First-principles data

Compound, Space group, Case, Functional, Remark, Result
Lu-Co-Zn compound Lu₃Co₂Zn, "P4/mmm, no. 123", on the lattice of Y3Co2Zn, PBEsol+SOC, -, net magnetic moment 0.11 μB/atom
potassium tetratitanate, "C2/m, no. 12", -2.4% uniaxial strain along [010], SevenNet-l3i5 (machine-learned potential), -, volume 13.7 Å³/atom
TiTaNb2W4, C2/m, -, PET-OMat-S (machine-learned potential), -, bulk modulus 219 GPa
manganese rhodium cobalt germanide (MnRhCoGe), "F4̄3m, no. 216", -1% uniaxial strain along [111], v2-sregTM, -, density of states within about 0.2 eV of the Fermi level 0.254 states/eV per atom; mean Fermi velocity 6.412 10⁵ m/s; spin polarisation near the Fermi level 95.52 %; largest spin moment on one atom 3.346 μB
Ir₇GeSi₆, "P4/mmm, no. 123", -, PBEsol, -, density 14.04 g/cm³; mean distance to the nearest neighbour 2.572 Å; lattice constant a 2.831 Å; lattice constant c 23.41 Å; mean distance from the Ir site to its first shell of neighbours 2.653 Å
V-W compound V₃W₅, "Im3̄m, no. 229", +2.4% uniaxial strain along [111], MACE-MPA-0 (machine-learned potential), -, "energy relative to the unstrained cell 5.570 meV/atom; uniaxial stress, positive in tension 4.927 GPa"
LaGaB₂O₆, "R3̄, no. 148", on the lattice of YGaB2O6, PBEsol, doubtful, hole mass (harmonic mean over directions) 2.171 m_e
Mn-Co-Ni compound Mn₃CoNi₄, "P4/mmm, no. 123", -1.5% biaxial strain in the (001) plane, PBEsol, doubtful, energy relative to the unstrained cell 4.446 meV/atom
ZrSi₅CGe₅, "P3m1, no. 156", -, vdW-DF3-opt1, doubtful: it includes the strain energy of another functional's geometry, formation energy 0.29 eV/atom
lanthanum ruthenium germanide (La₃Ru₂Ge₃), "C2/m, no. 12", -, HSE03, -, theoretical band gap 0.00 eV
Fe6InGaB, P-6, no spin, PBEsol, -, volume 11.1 Å³/atom
La₂PBr₂, "P3̄m1, no. 164", -, r2SCAN+D3(BJ), -, theoretical band gap 0.00 eV
Nb-Ru-Cu-Al compound NbRu₅CuAl₅, "I4̄m2, no. 119", -, HSEsol+SOC, -, volume 13.3 Å³/atom
RbCrS2O8, P-3, -, PBEsol, doubtful, hole mass (harmonic mean over directions) 8.811 m_e
Ge5Si5C2, Cm, "+2.4% uniaxial strain along [010], other dimensions held", GFN1-xTB (tight binding), -, density of states within about 0.4 eV of the Fermi level 0.150 states/eV per atom
Ir-Pt-Cu-Al compound IrPtCu₂Al₂, "Fmm2, no. 42", -, vdW-DF-C09, doubtful: it includes the strain energy of another functional's geometry, formation energy -0.09 eV/atom